Simulation summary

| Crystal | Space group | Case | Theory | Work function [eV] |
|---|---|---|---|---|
| Y₂Ge₅(112) | Pmmn, #59 | - | r²SCAN | 3.83 |
| Fe8Ga | I4/mmm | (001) surface | r²SCAN | 3.90 |
| NaMg4Sn2 | P42/mnm | (211) surface | r²SCAN | 3.90 |
| Cd₃Au₂(10-10) | P-3m1, #164 | - | r²SCAN | 4.03 |
| Ni₂W₃N(100) | P4₁32, #213 | no spin | r²SCAN | 4.47 |
| Sc₃Sb₂Se(010) | Immm, #71 | - | r²SCAN | 3.54 |
| La2ZnRhO6 | P21/c | (11-3) surface | r²SCAN | 4.93 |
| Sn₃InY₂(010) | Cmmm, #65 | - | r²SCAN | 3.56 |
| Ir₂HfMg(210) | Fm-3m, #225 | - | r²SCAN | 3.90 |
| IrLa₅S₄(110) | I4/m, #87 | - | r²SCAN | 2.33 |
| Pt₂OsSc₈(010) | C2/m, #12 | - | r²SCAN | 3.54 |
| Nb2O3 | C2/c | (310) surface | r²SCAN | 3.82 |